Calculated properties

At the PET-MAD-S 1.6+D3(BJ) (machine-learned potential) level, SnI3Br (space group Pmn21, orthorhombic) shows an atomic volume of 43.7 Å^3/atom.